Computed values

r2SCAN+rVV10 with HSE06 band edges predicts that a vacant antimony site in stibioclaudetite (AsO3Sb) (at the defect's most favorable μ limit) (remark: further charges may be stable) has a formation energy with Fermi level in mid gap of 3.62 eV.
r2SCAN predicts that a (001)-oriented CNb3Si surface (space group Cmcm, #63) (Nb termination above C) has a work function of 3.9 eV.